Crystal; Symmetry; System; Method; Remark; Surface energy [J/m²]
NbP; I41md; (110) surface, 4.7 Å film; DFT-PBEsol; -; 2.30
SnPtS(001) surface; P213, cubic; 12.2 Å thick layer; DFT-PBEsol; -; 1.10
hafnium titanate(001) surface; P2/c, monoclinic; 10.1 Å thick layer; DFT-PBE; doubtful: it includes the strain energy of another functional's geometry; 1.02
bismuth oxyselenide(100) surface; I4/mmm, tetragonal; 3.9 Å thick layer; DFT (LDA); -; 0.56
PbSi5; C2/m; (110) surface, 11.6 Å film; DFT-PBE; doubtful: it includes the strain energy of another functional's geometry; 0.99
hcp metallic rhodium(0001) surface; P63/mmc, hexagonal; 6.5 Å thick layer; DFT (LDA); -; 2.75
VZrC2(11-20) surface; R-3m, rhombohedral; 4.7 Å thick layer; MACE-MPA-0 (machine-learned potential); -; 2.71
HgCdSSe(11-20) surface; P3m1, trigonal; 8.4 Å thick layer; MACE-MPA-0 (machine-learned potential); -; 0.16
MoGeSi(110) surface; C2/m, monoclinic; 12.0 Å thick layer; DFT-r2SCAN; doubtful: it includes the strain energy of another functional's geometry; 1.96
ZnBeSTe(11-20) surface; R3m, rhombohedral; 7.8 Å thick layer; DFT-r2SCAN; doubtful: it includes the strain energy of another functional's geometry; 0.04
rock-salt nickel monoxide(110) surface; -; 4.3 Å thick layer; rigid-ion Morse (force field); -; 2.10
AlGaN2(11-20) surface; P3m1, trigonal; 6.3 Å thick layer; RPBE; doubtful: it includes the strain energy of another functional's geometry; 1.79